First-principles data

At the HSE level, Bi2Pb5S8 (P-3m1) shows a calculated band gap of 0.93 eV.